Calculated properties

glassy CaMgSi2O6, one H2O molecule, at one cell's bottleneck, centred 1.93 Å from the nearest atom of the undisturbed glass, closest contact H to O 1.53 Å by transition-state theory on r2SCAN+rVV10 (remark: not checked against measurements; a learned potential made the glass; bonds of the glass change; may hold only below about 10^-7 Pa; for the intact gas, which may also react with the glass; a lower path may be missing; uncertain by an order of magnitude or more; a real film may be far more permeable) → log₁₀[P/(mol m⁻¹ s⁻¹ Pa⁻¹)] (that cell, dilute gas, 25 °C) -20.7
C (Fd-3m), Mg on C's site next to interstitial H, charge -1, Cs symmetry, atom: the defect's Mg, with 1 H and 10 C as neighbours by r2SCAN (remark: may depend on the cell's size and k-points) → single-atom spring constant k_max along the stiffest direction with all other atoms clamped 49.3 eV/Å², on-site force constant along the intermediate principal axis (all other atoms fixed) 43.6 eV/Å², minimum principal value of the onsite force-constant tensor Φii (all other atoms clamped) 16.7 eV/Å²
gas-phase oxidative-addition pathway from Pt(CH3)2(CO) + GeH4 to PtH(GeH3)(CH3)2(CO) by PBE0-D3(BJ)//ωB97X-D3(BJ) (remark: the same calculation in ωB97M-V missed its lab check on transition metals' reaction enthalpies; a species has a lower, rearranged form; the bond is only partly broken in the product) → reaction enthalpy ΔHr (298 K) -77.9 kJ mol⁻¹
amorphous phase of In-Ga-Zn-O with 2:3:1 cation stoichiometry, Ga atom (bonded to 5 O and 1 H; to 5 O without the defect; 1.80 Å from the defect) at an O vacancy with one H 4.2 Å away (charge -1; as H on metal; the missing O was bonded to 2 In and 2 Ga; the metals nearest to the vacant site are In at 1.6 Å, Zn at 1.8 Å, Ga at 1.9 Å, Ga at 3.1 Å and Ga at 3.6 Å) by r2SCAN (remark: such values missed their lab check; a learned potential made the glass; it may ionize in a larger cell; metals trap two of the electrons, and in HSE06 such forms are almost never as stable as charge +1) → quadrupole interaction constant C_Q of the ⁷¹Ga nucleus 15.7 MHz, asymmetry parameter of the nuclear quadrupole interaction 0.47
clean TiN(100) surface, ordered monolayer of the phosphonic acid C11H23O3P (R-PO(OH)2 → RPO3H* + ½ H2, R = undec-10-enyl), 3.74 molecules per nm², 1 per cell by rev-vdW-DF2 → number of gauche defects in the chains 0 per cell, mean molecule–substrate bond count 2 per molecule, mean O_ads–Ti_surf bond length 2.08 Å
α-cristobalite SiO2(101) with 4.9 single silanols per nm², band of the O-H stretch of weakly hydrogen-bonded OH bonded to Si (the 3rd highest in wavenumber of 3 such; one mode per cell) at the reacting site after the step Hf-O-H* + HfCl4 → Hf-O-HfCl3* + HCl (earlier: HfCl4 binds at O-H and loses Cl as HCl, then H2O replaces the grafted group's Cl with OH, releasing HCl (three times)), 1.6 nm² cell by PBEsol (remark: not checked against measurements; the product may have lower forms; rough, from few k-points) → in-plane IR intensity per cell (x + y) 290 km/mol
Mn ad-cluster of 4 atoms on Ti(0001), lowest form found, unreacted with the surface by PBEsol (remark: the same calculation in r2SCAN+rVV10 missed its lab check; includes a change of the slab's own moment; rests on an intact structure that is metastable against reacting with the surface; the program warned about an electronic state; the slab's magnetism may be an artefact; its magnetic state differs between methods) → cluster binding energy per atom vs. separated adatoms on the surface (positive = bound) 0.26 eV, energy to remove one atom from the cluster as an isolated adatom 0.23 eV, per-atom atomisation energy of the adsorbed cluster into gas-phase atoms, leaving the clean slab 3.95 eV, fragmentation energy into adsorbed clusters of 2 and 2 atoms 0.61 eV
In-Zn-O in the amorphous phase (In:Zn at. ratio 1:2), O atom (bonded to 2 In and 2 Zn; 2.68 Å from the defect) at an O vacancy holding one H (charge +1; as H on metal; the missing O was bonded to 2 In and 2 Zn; nearest metals Zn at 1.9 Å, In at 2.3 Å, Zn at 2.6 Å, In at 2.7 Å and Zn at 3.1 Å) by r2SCAN (remark: such values missed their lab check; a learned potential made the glass) → NQCC C_Q for ¹⁷O -1.61 MHz, asymmetry parameter of the nuclear quadrupole interaction 0.29